{"compound": "HfRh2", "space_group": "Pnma", "method": "r2SCAN", "reflectance at 450 nm [%]": 47, "reflectance at 550 nm [%]": 52, "reflectance at 633 nm [%]": 55, "reflectance at 650 nm [%]": 54}